| formula | space group | functional | result |
|---|---|---|---|
| Tb2InGe2 | P4/mbm | r²SCAN | Ge 4s electron count per atom (filled states) 1.3; occupied Ge 4s band center relative to the Fermi level -8.96 eV; Ge 4p electron count per atom (filled states) 2.9; occupied Ge 4p band center relative to the Fermi level -3.09 eV |
| CrCl2 | Pnnm | r2SCAN+U shifted to the HSE06 gap | refractive index n_a at 589 nm 1.84; refractive index at 589 nm for light polarized along b 1.82; n (E ∥ c, λ = 589 nm) 1.92 |
| MnCrN2 | P63/mmc | r²SCAN | unscreened Drude ħω_p 2.33 eV; lowest plasmon excitation energy 11.48 eV; solar absorptivity of the opaque material 52 %; daylight transmission at 10 nm thickness 29 %; interband ε_2 averaged over 800–2500 nm 26 |
| La2C2Se | C2/c | r²SCAN | E_form -1.15 eV atom⁻¹ |
| BiHgSbS4 | C2/m | r2SCAN+rVV10 | electron effective mass at 8° from [101] 0.25 m₀; electron effective mass along the b axis 0.27 m₀; electron effective mass at 7° from [10−1] 0.75 m₀ |
| Y2ScCrS6 | P21/c | HSE06 | calculated E_gap 2.13 eV |
| Nb2MoRh9 | P4/mmm | r²SCAN | bulk modulus 280 GPa |
| Sr2GaBiSb | Pmmn | r2SCAN+rVV10 | E_form -0.85 eV atom⁻¹ |
| half-Heusler NbIrGe | - | r²SCAN | bulk modulus 206 GPa |
| HfCrSb4 | Cm | r²SCAN | Fermi-level DOS projected onto Hf 5d orbitals (per eV per Hf atom) 0.63; Fermi-level DOS projected onto Cr 3d orbitals (per eV per Cr atom) 0.58; Fermi-level DOS projected onto Sb 5s orbitals (per eV per Sb atom) 0.027; Fermi-level DOS projected onto Sb 5p orbitals (per eV per Sb atom) 0.36 |
| C30H24CuN6O10S2 | P-1 | r2SCAN+rVV10 | calculated E_gap 1.22 eV |
| AlSCl | C2/m | r2SCAN+rVV10 | ⟨q_Bader⟩(Al) 2.38 e; ⟨q_Bader⟩(S) -1.56 e; ⟨q_Bader⟩(Cl) -0.82 e |